compound	space group	functional	result
Hg<sub>2</sub>PtCu<sub>3</sub>	P-3m1, #164	mTASK	density of states within about 0.2 eV of the Fermi level 0.287 states/eV per atom
Sn<sub>3</sub>GeTe<sub>4</sub>	Pm, #6	r2SCAN+rVV10	mean distance from the Te site to its 3 nearest neighbours 2.921 Å